Simulation summary

According to r²SCAN+D4, the neutral point defect Ga_P (next to 4 Ga) in orthorhombic ordered In0.2Ga0.8P0.8Sb0.2 (Imm2, orthorhombic) (30-atom cell, from the pure elements) has a formation enthalpy of 2.32 eV.
At the GGA-PBEsol level, the point defect As_Sb (site 3 of 3) in orthorhombic Ga3PSb2 (Pmm2, orthorhombic) (1 in 8) shows a theoretical HOMO-LUMO energy gap ΔEHL of 0.000 eV.
At the r²SCAN level, the point defect Ir_Rh (site 1 of 5) in tetragonal Rh12CoNi3 (P4/mmm, tetragonal) (4.17% Ir) (remark: doubtful) shows a mean density of states in a window of roughly ±0.4 eV centred on EF of 1.042 states/eV per atom.
According to r²SCAN+D3(BJ), CuBi (Pmma) has a mean density of states in a window of roughly ±0.2 eV centred on EF of 0.304 states/eV per atom.
According to HSE12s, the (10-10) surface of Ru3CuAl2 (P-3m1) (14.5 Å film) has a mean density of states in a window of roughly ±0.2 eV centred on EF of 0.647 states/eV per atom.
At the SevenNet-0 (machine-learned potential) level, the point defect Hf_Ta (site 1 of 2) in rhombohedral Ta4Mo3 (R-3m, rhombohedral) (1 in 16) shows an energy of substitution of 0.24 eV.
At the GGA-PBEsol level, tetragonal AgCdHgBSe4 (I-4, tetragonal) shows a ΔHf of -0.20 eV per atom.
According to AM05, the neutral point defect V_In in hexagonal IrZnIn2 (P6_3/mmc, hexagonal) (32-atom cell, from the pure elements) (remark: doubtful: it includes the strain energy of another functional's geometry) has a formation enthalpy of 0.17 eV.
According to WC, orthorhombic BaHfSe3(110) surface (Cmcm, orthorhombic) (10.0 Å film) has an EA of 3.76 eV.
At the r²SCAN+D3(BJ)+SOC level, the (010) surface of Au7Ag5 (C2/m) (13.0 Å film) (remark: doubtful: it includes the strain energy of another functional's geometry) shows a γ_surf of 1.52 J/m².
According to r²SCAN, Ti2Ni3Si4 (P-3m1) has a length of lattice vector a of 3.809 Å and a cell parameter along the c axis of 10.06 Å.
According to HSE, vanadium at the titanium position (site 3 of 3) in trigonal Ti3CrAl2C2 (P3m1, trigonal) (1 in 12) has an energy of substitution of 0.40 eV.
At the SevenNet-l3i5 (machine-learned potential) level, monoclinic NbW3Mo6 (P2_1/m, monoclinic) (remark: without LO-TO splitting) shows a highest Γ-point phonon frequency of 217 cm⁻¹.
At the GGA-PBEsol level, MgBePb2As4 (I-4) shows a mean atomic volume of 25.8 Å³/atom.
According to HSE, orthorhombic VPd11(010) surface (Cmmm, orthorhombic) (11.6 Å film) (remark: doubtful: it includes the strain energy of another functional's geometry) has a γ_surf of 1.47 J/m².
At the HSEsol level, orthorhombic Pd2Ni3GeSi3(010) surface (Amm2, orthorhombic) (16.1 Å film) shows a theoretical energy gap of 0.00 eV.
At the HSE level, monoclinic WPt3Ni(010) surface (C2/c, monoclinic) (13.7 Å film) shows a mean density of states in a window of roughly ±0.2 eV centred on EF of 0.579 states/eV per atom.
According to GGA-PBEsol, a neutral O vacancy (site 8 of 8) in SrUSe2O8 (P-1) (24-atom cell) has an average nearest-neighbor outward relaxation at the defect site of 0.242 Å and a largest displacement magnitude among host-lattice atoms of 0.305 Å.
According to HSE, the point defect F_O in hexagonal Zr3O (P6_322, hexagonal) (1 in 6) has a mean density of states in a window of roughly ±0.4 eV centred on EF of 0.463 states/eV per atom.
At the r²SCAN level, the point defect Cd_In (site 3 of 3) in monoclinic ordered In0.75Al0.25P0.5Sb0.5 (Pm, monoclinic) (1 in 12) shows a length of lattice vector a of 6.145 Å, a lattice parameter b of 4.222 Å, a cell parameter along the c axis of 8.727 Å, an average of the 4 shortest interatomic distances from the doping site of 2.723 Å and a relative change in mean atomic volume of -0.588 %.
At the HISS level, the point defect Ru_Co (next to 8 Co and 4 Cu) in orthorhombic Co5NiCu2 (Pmm2, orthorhombic) (1 in 20) (remark: doubtful) shows a total magnetic moment per cell of 42.68 μB.
According to r²SCAN, the point defect P_N in rhombohedral Hf3AuN (R-3m, rhombohedral) (1 in 7) has a length of lattice vector a of 6.271 Å, a cell parameter along the c axis of 7.680 Å, an average of the 6 shortest interatomic distances from the doping site of 2.357 Å and a relative change in mean atomic volume of 3.397 %.
According to LDA, tetragonal CaY2O2 (I4/mmm, tetragonal) (remark: doubtful: it includes the strain energy of another functional's geometry) has a ΔHf of -2.52 eV per atom.
At the GGA-PBEsol level, the (110) surface of La2Sb (Pnma) (8.1 Å film) shows a mean density of states in a window of roughly ±0.2 eV centred on EF of 1.289 states/eV per atom.